{"formula": "orthorhombic Ag₄SrGe₂(100)", "sg": "Cmmm", "case": "8.8 Å thick film", "xc": "PET-OMat-S (machine-learned potential)", "surface energy [J m⁻²]": 0.79}
{"formula": "orthorhombic AgPd₂V", "sg": "Cmmm", "xc": "DFT-r2SCAN", "lattice parameter along the a axis [Å]": 3.918, "b-axis lattice constant [Å]": 3.934, "lattice parameter c [Å]": 7.799, "ρ [g/cm3]": 10.27, "mean nearest-neighbour (NN) spacing [Å]": 2.676, "mean Ag–neighbor distance (12 nearest neighbors) [Å]": 2.855}
{"formula": "tetragonal CdSiP₂", "sg": "I4̄2d", "xc": "DFT-HSE06", "volume per atom [Å^3/atom]": 21.2}
{"formula": "rhombohedral Sn₂Ag₄Se₅(101̄1)", "sg": "R3̄m", "case": "7.2 Å thick film", "xc": "DFT-r2SCAN", "computed band gap [eV]": 0.00}
{"formula": "tetragonal ZnRu₅Ta₄(110)", "sg": "P4/mmm", "case": "8.9 Å thick film", "xc": "HSE12", "computed band gap [eV]": 0.00}
{"formula": "Ba2SrCaTe4", "sg": "P2/m", "case": "As substituting for Te (next to 3 Ba, 2 Ca and 1 Sr), 12.5% As", "xc": "vdW-DF2", "computed widest DOS gap near the Fermi level E_F [eV]": 1.455, "computed occupied-unoccupied gap [eV]": 0.000}
{"formula": "cubic GaIn₃Se₄", "sg": "Pm3̄m", "xc": "optB88-vdW", "mean density of states in a window of roughly ±0.4 eV centred on E_F [states/eV per atom]": 0.427, "highest Γ-point phonon frequency of the simulation cell [cm⁻¹]": 141.7}
{"formula": "PdAu4Al", "sg": "Amm2", "case": "(010) surface, 8.0 Å film", "xc": "DFT-r2SCAN", "work function φ [eV]": 4.82}
{"formula": "cubic SrSiO₃", "sg": "Pm3̄m", "xc": "SCAN", "computed widest DOS gap near the Fermi level E_F [eV]": 3.633, "computed occupied-unoccupied gap [eV]": 3.633}
{"formula": "WTa₂", "case": "(110) film, ~9 Å slab cut parallel to {611} of the cubic parent structure, with Mn occupying the outermost W sites", "xc": "DFT-HSE06", "magnetic moment per atom [μ_B/atom]": 0.38}
{"formula": "HfSeTe", "sg": "F-43m", "case": "(110) surface, 11.0 Å film", "xc": "DFT-PBEsol", "computed band gap [eV]": 0.00}
{"formula": "cubic CuPdSc₂", "sg": "Fm3̄m", "case": "neutral point defect Oᵢ, pure-element reservoirs, 32-atom supercell", "xc": "MACE-MPA-0 (machine-learned potential)", "formation energy E_f [eV]": -3.87}
{"formula": "rhombohedral Zn₂CdS₂Se(112̄0)", "sg": "R3m", "case": "7.9 Å thick film", "xc": "DFT-PBEsol", "surface energy [J m⁻²]": 0.31}
{"formula": "rhombohedral ZnPd₂CoSc₄", "sg": "R3̄m", "case": "neutral point defect V_{Co}, pure-element reservoirs, 32-atom supercell", "xc": "DFT-r2SCAN", "formation energy E_f [eV]": 0.73}
{"formula": "tetragonal AgW₄", "sg": "I4/m", "case": "point defect Au_{Ag}, substituted fraction x = 1/5", "xc": "DFT-r2SCAN", "mean density of states in a window of roughly ±0.4 eV centred on E_F [states/eV per atom]": 0.730}
{"formula": "monoclinic ZrCuI₆", "sg": "C2", "case": "neutral point defect V_{Zr}, pure-element reservoirs, 32-atom supercell", "xc": "DFT (LDA)", "remark": "doubtful: it includes the strain energy of another functional's geometry", "formation energy E_f [eV]": 6.19}